Computed values

Hf2TiNbN4 in Pmmm (+2% (100) biaxial strain, out-of-plane dimension fixed) was studied in DFT (PBEsol), where its DOS within ~0.2 eV of E_F equals 0.408 states/eV per atom, its strain energy per atom equals 17.28 meV per atom and its mean in-plane stress σ_∥ (positive = tensile) equals 12.79 GPa.
Hf3ZrO8 in I-42m was studied in PET-MAD-S 1.6 (machine-learned potential), where its cell volume per atom equals 11 Å^3/atom.
Within PET-MAD-S 1.6 (machine-learned potential), TiTa2NbC4 in R3m is found to have an E_f of -0.8 eV per atom.
Within RPBE, a 2D sheet of Ge2TeSe (uniaxially strained by +2% along a shortest lattice vector, transverse dimensions unchanged) (remark: doubtful: the k-points may have missed a band edge, or a crossing of bands) is found to have an electron effective mass of 0.26 mₑ.
Within DFT (r2SCAN), Mg2Co2ZnO5 in P1 is found to have a total magnetic moment per atom of 0.0 μB/atom.
Within DFT (PBEsol), a 2D sheet of In6Se5S (under an in-plane biaxial strain of +1.2%) is found to have a mean NN distance of 2.613 Å, a vertical distance between the top and bottom atoms of 5.325 Å, a minimum first-shell coordination distance d_min of S of 2.541 Å and a maximum first-shell S–neighbour separation r_max of 2.541 Å.
Within DFT (PBE), Ba2TiTaO6 in P4/mmm (under +1.12% shear between [100] and [001]) (remark: without LO-TO splitting) is found to have a top zone-centre optical mode of 584 cm-1.
Cr3Os5B2 in P4/mbm was studied in DFT (PBE), where its largest on-site spin moment equals 2.070 μB.
In3AuP4 in Pmmm was studied in PBE+D3(BJ), where its DOS within ~0.2 eV of E_F equals 0.363 states/eV per atom.
Sn2GeSiN4 in Pmc21 was studied in PBE+D3(BJ) (remark: doubtful), where its hole effective mass m_h* harmonically averaged over directions equals 0.450 mₑ.
GaAlO3 in Cm (biaxially strained by +1% in the (001) plane) was studied in PET-OMAD-S+D3(BJ) (machine-learned potential), where its strain energy per atom equals 2.205 meV per atom and its mean in-plane stress σ_∥ (positive = tensile) equals 3.539 GPa.
Within GFN1-xTB (tight binding), GeSi4C5 in R3m (under 5 GPa pressure) is found to have a DOS within ~0.2 eV of E_F of 0.150 states/eV per atom.